DFT results

An O atom (neighbours Ga at 1.84 Å (which has 4 O), Ga at 1.85 Å (3 O), Zn at 1.93 Å (4 O); 3.35 Å from the defect) at an O vacancy holding one H (charge 0; as H on metal; the missing O was bonded to 2 Ga and 1 Zn; nearest metals Zn at 1.8 Å, Ga at 1.9 Å, Ga at 1.9 Å, Zn at 3.2 Å and In at 3.3 Å) in amorphous InGaZnO4 was studied in HSE06 on r2SCAN geometries (remark: not checked against measurements; a learned potential made the glass; it may ionize in a larger cell; this form is never the stable one in HSE06), where its isotropic ¹⁷O hyperfine constant a_iso equals -67.2 MHz, its principal value of A(¹⁷O) with the smallest magnitude equals -53.7 MHz, its principal value of A(¹⁷O) with the second-largest magnitude equals -54.1 MHz and its largest-magnitude principal value of the ¹⁷O hyperfine tensor equals -93.7 MHz.